PtBrCl3 (Cc)
functional: r²SCAN+rVV10 shifted to the HSE06 gap
refractive index in the long-wavelength limit: 2.44
high-frequency dielectric constant: 5.94
optical constant n at 589 nm: 2.88
birefringence Δn at long wavelengths: 0.173
birefringence at 589 nm: 0.283
energy at which direct absorption first reaches 1 per micrometre: 2.28 eV

Ba3GeN (C2/m)
functional: r²SCAN+rVV10 shifted to the HSE06 gap
refractive index in the long-wavelength limit: 3.73
high-frequency dielectric constant: 13.9
optical constant n at 589 nm: 3.38
birefringence Δn at long wavelengths: 0.378
birefringence at 589 nm: 0.517
energy at which direct absorption first reaches 1 per micrometre: 0.63 eV

Mn2CrTi3P6O24 (No. 146)
functional: r²SCAN+U shifted to the HSE06 gap
refractive index in the long-wavelength limit: 1.85
high-frequency dielectric constant: 3.42
optical constant n at 589 nm: 1.75
birefringence Δn at long wavelengths: 0.152
birefringence at 589 nm: 0.170
energy at which direct absorption first reaches 1 per micrometre: 1.60 eV

V3O7 (Pmmn)
functional: r²SCAN+U+rVV10 shifted to the HSE06 gap
refractive index in the long-wavelength limit: 2.25
high-frequency dielectric constant: 5.04
optical constant n at 589 nm: 2.47
birefringence Δn at long wavelengths: 0.277
birefringence at 589 nm: 0.482
energy at which direct absorption first reaches 1 per micrometre: 2.43 eV

AuCsI2Br (No. 139)
functional: r²SCAN+rVV10 shifted to the HSE06 gap
refractive index in the long-wavelength limit: 3.42
high-frequency dielectric constant: 11.7
birefringence Δn at long wavelengths: 1.741
birefringence at 589 nm: 1.518
energy at which direct absorption first reaches 1 per micrometre: 0.79 eV
theoretical E_onset − Eg: 0.03 eV

TiGaBa2Te5 (No. 36)
functional: r²SCAN+rVV10 shifted to the HSE06 gap
refractive index in the long-wavelength limit: 2.93
high-frequency dielectric constant: 8.57
optical constant n at 589 nm: 3.26
birefringence Δn at long wavelengths: 0.164
birefringence at 589 nm: 0.264
energy at which direct absorption first reaches 1 per micrometre: 1.19 eV

UFrSbO6 (No. 74)
functional: r²SCAN shifted to the HSE06 gap
refractive index in the long-wavelength limit: 1.97
high-frequency dielectric constant: 3.86
optical constant n at 589 nm: 2.02
birefringence Δn at long wavelengths: 0.014
birefringence at 589 nm: 0.020
reciprocal dispersive power: 23

ULi2K2S4 (No. 12)
functional: r²SCAN shifted to the HSE06 gap
refractive index in the long-wavelength limit: 2.01
high-frequency dielectric constant: 4.05
optical constant n at 589 nm: 2.09
birefringence Δn at long wavelengths: 0.164
birefringence at 589 nm: 0.229
reciprocal dispersive power: 15

CdGeO3 perovskite
functional: r²SCAN shifted to the HSE06 gap
refractive index in the long-wavelength limit: 2.05
high-frequency dielectric constant: 4.18
optical constant n at 589 nm: 2.09
birefringence Δn at long wavelengths: 0.008
birefringence at 589 nm: 0.007
reciprocal dispersive power: 32

NH4ZrF5·H2O (No. 14)
functional: r²SCAN+rVV10 shifted to the HSE06 gap
refractive index in the long-wavelength limit: 1.50
high-frequency dielectric constant: 2.24
optical constant n at 589 nm: 1.51
birefringence Δn at long wavelengths: 0.037
birefringence at 589 nm: 0.038
reciprocal dispersive power: 83

C12H12Br3N2Sb (No. 2)
functional: r²SCAN+rVV10 shifted to the HSE06 gap
refractive index in the long-wavelength limit: 1.92
high-frequency dielectric constant: 3.69
optical constant n at 589 nm: 2.00
birefringence Δn at long wavelengths: 0.209
birefringence at 589 nm: 0.230
reciprocal dispersive power: 16

C24H18N4O6PdS2 (No. 2)
functional: r²SCAN+rVV10 shifted to the HSE06 gap
refractive index in the long-wavelength limit: 1.79
high-frequency dielectric constant: 3.19
optical constant n at 589 nm: 1.83
birefringence Δn at long wavelengths: 0.198
birefringence at 589 nm: 0.220
reciprocal dispersive power: 24